compound & symmetry & functional & bulk over shear modulus & longitudinal sound speed [km/s] & transverse sound speed [km/s] & mean sound speed [km/s] & Debye temperature [K] & minimum lattice thermal conductivity [W/(m K)] \\
\hline
RbYbBr3 & Pnma & r2SCAN+rVV10 & 2.15 & 2.78 & 1.49 & 1.66 & 153 & 0.30 \\
Sr6BiFe(BO3)6 & R-3 & r2SCAN+U & 1.90 & 5.49 & 3.06 & 3.41 & 436 & 1.2 \\